First-principles data

crystal; symmetry; case; theory; average nearest-neighbor distance [Å]; average Cd-site bond length (first coordination sphere) [Å]
SnCdSeTe; Pm; on the lattice of SnGeSeTe; DFT (PBEsol); 2.871; 2.771